DFT results

Formula	Functional	Density [g/cm³]	Energy above competing phases [meV/atom]	Cohesive energy [eV/atom]
chalcopyrite CuBTe2	r2SCAN+rVV10	6.40	138	3.76